First-principles data

InBNAs [R3m], with the lattice vectors of InBNP by PBEsol → mean nearest-neighbor separation 1.801 Å, mean As-site bond distance (CN = 3) 2.076 Å
ReW$_{2}$NbSe$_{8}$ [P3m1], [11-20], [1-100] shear strain component = +1.5% by PBE+D3(BJ) → mean nearest-neighbor separation 2.540 Å, minimum first-shell coordination distance d$_{min}$ of Re 2.504 Å, longest Re bond length in the first coordination shell 2.528 Å
NiO, two-dimensional (2D) nanosheet, with the lattice vectors of SnO by PBEsol → mean nearest-neighbor separation 1.905 Å, thickness t measured between outermost atomic centres 0.469 Å, mean Ni-site bond distance (CN = 4) 1.905 Å
Ruddlesden–Popper Nb$_{2}$SrLi$_{2}$O$_{7}$ [Cmcm], ε = -1.5% along [010], all other strain components zero by PBEsol → mean nearest-neighbor separation 1.992 Å, minimum first-shell coordination distance d$_{min}$ of Nb 1.859 Å, longest Nb bond length in the first coordination shell 2.100 Å
SbAsSe$_{2}$Te, two-dimensional (2D) nanosheet by PBEsol → mean nearest-neighbor separation 2.787 Å, thickness t measured between outermost atomic centres 6.698 Å, a-axis lattice constant 3.950 Å, mean As-site bond distance (CN = 6) 2.803 Å
smithsonite (ZnCO3) [R-3c], on the lattice of NiCO3 by r²SCAN → mean nearest-neighbor separation 1.441 Å, mean Zn-site bond distance (CN = 6) 2.067 Å
ordered Ge$_{0.5}$Si$_{0.5}$O$_{2}$ [P-42$_{1}$m], with the lattice vectors of SnSiO$_{4}$ by PBE → mean nearest-neighbor separation 1.877 Å, mean Ge-site bond distance (CN = 6) 1.995 Å
ScYO3 [R3c], -2.25% uniaxial strain along [0001], other dimensions held by r²SCAN → mean nearest-neighbor separation 2.095 Å, minimum first-shell coordination distance d$_{min}$ of O 2.062 Å, longest O bond length in the first coordination shell 2.358 Å